Computed values

scalar-relativistic MP2 run on an isolated pair of neutral Ne and Tl atoms, lowest electronic state found, head-on collision, by centre-of-mass energy (remark: not checked against measurements; lacks spin-orbit coupling, which matters here) finished: distance of closest approach (at 1 eV) = 2.152 Å, distance of closest approach (at 3 eV) = 1.861 Å, distance of closest approach (at 10 eV) = 1.555 Å, distance of closest approach (at 30 eV) = 1.292 Å, distance of closest approach (at 100 eV) = 1.014 Å